First-principles data

| Compound | Space group | Theory | Remark | Result |
|---|---|---|---|---|
| CaN10Si7 | Pc | hybrid DFT (HSE06) | - | computed E_g^dir 5.23 eV |
| GdFeO3-type AlErO3 | - | hybrid DFT (HSE06) | 4f levels left out | computed E_g^dir 7.83 eV |
| O7SeTe2 | Pmn21 | hybrid DFT (HSE06) | - | computed E_g^dir 4.62 eV |
| CaPRbS4 | P21/m | hybrid DFT (HSE06) | - | computed E_g^dir 3.92 eV |
| MnO | I-4m2 | hybrid DFT (HSE06) | - | computed E_g^dir 1.95 eV |
| K2O5Ti2 | C2/m | hybrid DFT (HSE06) | - | computed E_g^dir 5.06 eV |
| H6PtSr2 | I4/mmm | hybrid DFT (HSE06) | - | computed E_g^dir 2.74 eV |
| KSi2N3 | Cmc21 | hybrid DFT (HSE06) | - | computed E_g^dir 5.49 eV |
| RaSrNI | R-3m | hybrid DFT (HSE06) | - | computed E_g^dir 2.28 eV; computed fundamental gap including spin–orbit effects 2.00 eV |
| Ga2GeMgN4 | I-42m | hybrid DFT (HSE06) | - | computed E_g^dir 3.47 eV |
| GeI3Rb | Pm-3m | hybrid DFT (HSE06) | - | computed E_g^dir 0.77 eV |
| Al2Mg2SSe4 | P-3m1 | hybrid DFT (HSE06) | - | computed E_g^dir 2.36 eV |